DFT results

rev-vdW-DF2//r2SCAN+rVV10 run on a-SiO₂ slab with 4.1 surface OH per nm², reaction [C2H3O2]* + Ru(dmbd)(CO)3 → [C2H3O2]Ru(dmbd)(CO)2* + CO (Ru(dmbd)(CO)3 = tricarbonyl(2,3-dimethylbutadiene)ruthenium) at a full inhibitor layer of acetic acid (bound by AcOH + OH* → C2H3O2* + H2O; 3.4 per nm²), supercell area of 1.45 nm² (remark: not checked against measurements; an unconfirmed saddle; one patch of a glass that a learned potential made; the slab has a lower form) finished: transition-state level, with the zero of energy at the separated reactants = 1.03 eV, barrier height measured from the adsorbed state = 1.66 eV